Calculated properties

crystal & symmetry & measured & method & remark & formation enthalpy [eV atom⁻¹] \\
\hline
rock-salt BaS & Fm-3m & formation enthalpy -2.38 eV/atom (298 K) & GGA-PBEsol & - & -2.14 \\
TiVO4 & Pc & - & WC & doubtful: it includes the strain energy of another functional's geometry & -2.83 \\
Os4Li3Si3 & C2/m & - & GGA-PBEsol & doubtful & -0.05 \\
W$_{7}$VN$_{8}$ & P3m1 & - & PW91 & doubtful: it includes the strain energy of another functional's geometry & -0.35 \\
SnPbBa$_{2}$Se$_{6}$ & P4/mmm & - & SevenNet-l3i5 (machine-learned potential) & - & -0.82 \\
GeWO$_{5}$ & Amm2 & - & LAK & doubtful: it includes the strain energy of another functional's geometry & -1.91 \\
monoclinic HfO$_{2}$ & - & formation enthalpy -1144.7 kJ/mol (monoclinic, 298 K) & DFT-LDA & - & -4.16 \\
hexagonal CuS & - & formation enthalpy -53.1 kJ/mol (covellite, 298.15 K) & r²SCAN & doubtful: it includes the strain energy of another functional's geometry & -0.30 \\